{"formula": "CrB-type ZrAl", "sg": "Cmcm, no. 63", "xc": "RPBE//rev-vdW-DF2", "formation enthalpy at 298 K including harmonic vibrational contributions [eV atom⁻¹]": -0.468}
{"formula": "hexagonal zirconium triiodide (ZrI₃)", "sg": "P6₃/mcm, no. 193", "xc": "r²SCAN+rVV10//rev-vdW-DF2", "remark": "not checked against measurements; has imaginary modes", "enthalpy of formation at 298 K from solid Zr and I2 gas at 1 bar (harmonic approximation) [eV atom⁻¹]": -1.403}
{"formula": "D022 niobium trialuminide", "sg": "I4/mmm, no. 139", "xc": "RPBE//rev-vdW-DF2", "formation enthalpy at 298 K including harmonic vibrational contributions [eV atom⁻¹]": -0.415}
{"formula": "PdH", "sg": "Fm-3m", "xc": "r²SCAN+rVV10//rev-vdW-DF2", "remark": "not checked against measurements; counts from a falsely ferromagnetic state of an element; has imaginary modes", "enthalpy of formation at 298 K from solid Pd and H₂ gas at 1 bar (harmonic approximation) [eV atom⁻¹]": -0.122}
{"formula": "orthorhombic P1 Zr2", "sg": "Cmmm, no. 65", "xc": "rev-vdW-DF2", "remark": "not checked against measurements", "heat of formation at 298 K from solid zirconium and black phosphorus, with harmonic phonons [eV atom⁻¹]": -1.131}
{"formula": "rutile-type cobalt fluoride", "xc": "r²SCAN+rVV10//rev-vdW-DF2", "remark": "not checked against measurements; open d shells are described poorly without a U", "enthalpy of formation at 298 K from solid Co and F₂ gas at 1 bar (harmonic approximation) [eV atom⁻¹]": -2.292}
{"formula": "Magnéli phase tetratitanium heptoxide", "xc": "r²SCAN+rVV10//rev-vdW-DF2", "remark": "not checked against measurements; open d shells are described poorly without a U", "enthalpy of formation at 298 K from solid Ti and O₂ gas at 1 bar (harmonic approximation) [eV atom⁻¹]": -3.320}
{"formula": "monoclinic vanadium diphosphide (VP₂)", "sg": "C2/m, no. 12", "xc": "r²SCAN+rVV10//rev-vdW-DF2", "remark": "not checked against measurements", "heat of formation at 298 K from solid vanadium and black phosphorus, with harmonic phonons [eV atom⁻¹]": -0.685}